compound, case, functional, result
otherwise H-covered Si(001)-2×1, "band of the Si-H stretch of SiH2 bonded to two Si (the lower in wavenumber of 2 such; one mode per cell) at the reacting site before the step Cl* + H* → HCl(g) (with one atom from each of two neighbouring top atoms that aren't dimerised (SiH-Cl and SiH-H); each site atom also has an outer H), 2.4 nm² cell", PBEsol, average interatomic distance in the bonds that stretch 1.508 Å
(101) surface of α-cristobalite SiO₂ with 4.9 Q³ silanols/nm², "band of the Hf-O stretch of OH bonded to Hf (mixed with the bend of OH bonded to Hf; the 2nd highest in wavenumber of 3 such; one mode per cell) at the reacting site before the step Hf-O-H* + SiCl4 → Hf-O-SiCl3* + HCl (earlier: HfCl4 binds at O-H and loses Cl as HCl, then H2O replaces the grafted group's Cl with OH, releasing HCl (three times)), 1.6 nm² cell", r2SCAN+rVV10, average interatomic distance in the bonds that stretch 1.984 Å; longitudinal Cartesian force constant between the bonded atoms 17.5 eV/Å²